rev-vdW-DF2 gives the band of the scissor of CH2 bonded to two C (the higher in wavenumber of 2 such; one mode per cell) at the reacting site after the step Ru(EtCp)2 → C14H17Ru* + H* (Ru(EtCp)2 dissociates at a C-H bond of an ethyl's CH3) on Ir(111) surface with a (2×2) overlayer of O in fcc hollows at 0.25 ML coverage (supercell cross-section 1.0 nm²) (remark: such values missed their lab check in r2SCAN+rVV10; the product may have lower forms) a vibrational frequency in the harmonic approximation of 1400 cm-1. ωB97M(2) with measured sublimation enthalpies and rev-vdW-DF2's formation energy of the solid gives the reaction 2 Ni(iPr-dad)2(g) + 9/2 [AlH(CH3)2]2(g) → Ni2Al3(s) + 6 AlH2(CH3)(g) + 12 CH3CCH(g) + 8 HCN(g) + 41/2 H2(g) (iPr-dad: 1,4-diisopropyl-1,4-diazabutadiene) (remark: the same calculation in ωB97M-V missed its lab check) a reaction enthalpy ΔH at T = 298 K of 42.62 eV. r²SCAN ΔSCF on HSE06 geometries gives an Al atom (bonded to 4 O at 1.74 to 1.83 Å; 2.9 Å from the defect's centre; 1.7 Å into the amorphous Al2O3 from the interface) at an O vacancy (charge +2; 0.9 Å into the amorphous Al2O3 from the interface) in a stack of all-amorphous ZrO2-on-Al2O3 stack (remark: atoms' shifts narrowly missed their lab check; one small model of the interface; includes a wider rearrangement of the stack; atoms move off their sites; the frozen core made Al's shifts 12% off in test molecules) an Al 2p core-level shift with respect to the mean binding energy in the interior of a-Al2O3 without the defect of 0.55 eV. r2SCAN predicts that a Be–vacancy defect pair (Be_Ga–V_Ga) in hexagonal GaN (overall spin moment 2 μB when the defect charge is +2, 1 μB when it is +1) (remark: the same atoms are lower as another defect; this method missed its lab check) has a (2+/+) charge transition level above the VBM of 0.06 eV and a (2+/+) charge transition level below the CBM of 2.30 eV. r2SCAN predicts that an In atom (neighbours O at 2.13, 2.17 and 2.17 Å; H at 2.04 Å; nearest metal Ga at 3.35 Å; 2.04 Å from the defect) with the most spin in its sphere at an O vacancy holding one H (charge 0; as H on metal; the missing O was bonded to 4 In; nearest metals In at 2.2 Å, In at 2.3 Å, In at 2.6 Å, In at 2.7 Å and Ga at 3.6 Å) in low-density amorphous structure of InGaZnO4 at 5.53 grams per cubic centimetre (remark: a learned potential made the glass; this form is never the stable one in HSE06) has a local s spin magnetization inside the PAW sphere of 0.196 electrons, a n_p↑ − n_p↓ within the atomic PAW sphere of 0.073 electrons and a d contribution to the atomic spin moment inside the PAW sphere of 0.007 electrons. PBE0-D3(BJ)//ωB97X-D3(BJ) gives gaseous MgPh2 (name: diphenylmagnesium) (remark: not checked against measurements) a VIE of 8.22 eV, an IE_ad of 7.72 eV, an adiabatic electron affinity (EA_a) of 0.67 eV and a VDE of the anion of 1.25 eV. transition-state theory on PBEsol with r²SCAN+rVV10's prefactor gives a single Sn adatom at a close-packed step of Mo(110) (remark: the same calculation in r2SCAN+rVV10 missed its lab check on barriers) a k_terrace per path for hopping (T = 25 °C) of 91000 s⁻¹, a k_terrace per path for hopping (T = 100 °C) of 2.7e+06 s⁻¹, a k_terrace per path for hopping (T = 250 °C) of 1.3e+08 s⁻¹ and a k_terrace per path for hopping (T = 400 °C) of 1.1e+09 s⁻¹. rev-vdW-DF2 predicts that the reaction AlH3(N(CH3)3)* → AlH3* + N(CH3)3* on Al/Cu-terminated η2-CuAl(001) (axes b < c < a) (remark: this method missed its lab check; the saddle has no imaginary mode on a rigid slab) has an E_a from the adsorbed reactant of 1.35 eV and a transition-state level on the energy profile, with the gas-phase reactant as zero of -0.82 eV. r2SCAN gives an Ar interstitial (Ar_i) in hexagonal WC (#187) (a further low-energy defect structure, host C dislodged to an off-lattice position by Ar taking its site, 6 W and 8 C around the Ar atom, which lies 0.17 Å from the closest ideal C site) (remark: not checked against measurements; the small cell strains the interstitial, raising its energy) a relative energy E_rel with respect to the site most favoured by r2SCAN (Ar with 6 W and 9 C neighbours, host C pushed off its lattice site, no zero-point correction) of 0.13 eV. transition-state theory on rev-vdW-DF2//r²SCAN+rVV10 predicts that the etch step (*Ge)(*GeF)2GeF + MeOH(g) → (*Ge)(*GeF)2Ge(OCH3) + HF(g) (MeOH replacing F) on Ge(110) capped by a monolayer of F, one on each topmost Ge (1.36 nm^2 surface supercell) (remark: r2SCAN+rVV10 missed its lab check on barriers; the products lie above the transition state) has a base-10 logarithm of the forward rate per unoccupied site in s⁻¹, from the gas at 1 Torr, 25 °C of 3.4, a base-10 logarithm of the forward rate per unoccupied site in s⁻¹, from the gas at 1 Torr, 250 °C of 2.3, a base-10 logarithm of the forward rate per unoccupied site in s⁻¹, from the gas at 1 Torr, 600 °C of 1.9, a lg(k/s⁻¹) at 25 °C, reactant already adsorbed of 4.8, a lg(k/s⁻¹) at 250 °C, reactant already adsorbed of 7.9 and a lg(k/s⁻¹) at 600 °C, reactant already adsorbed of 9.6. r²SCAN+rVV10 gives ZrO2:(Mg,W) in the polar Pca2₁ phase, on 6.25% and 6.25% of cation sites respectively (fully relaxed (zero stress), one Zr28Mg2W2O64 SQS realization, single ferroelectric domain, Voigt axes 1 ∥ long lattice vector and 3 ∥ P counted from fluorite) (remark: not checked against measurements) a second-order elastic constant C44 of 82 GPa, a second-order elastic constant C55 of 78 GPa and a second-order elastic constant C66 of 112 GPa. r2SCAN predicts that an O atom (bonded to 3 Ga; 2.88 Å from the defect) (the higher in shift of 2 such) at an O vacancy holding two H (charge 0; as two H on metals; the missing O was bonded to 3 Ga; nearest metals Ga at 1.9 Å, Ga at 1.9 Å, Ga at 2.1 Å, Ga at 3.1 Å and Ga at 3.6 Å) in amorphous oxide of In and Ga in the atomic ratio 1:5 (remark: not checked against measurements; a learned potential made the glass; with the core hole its sign may differ) has an initial-state O 1s core-level binding energy shift relative to the O average in the defect-free film of 0.59 eV and an O 1s binding energy shift without final-state effects, relative to the same atom in the absence of the defect of 0.06 eV.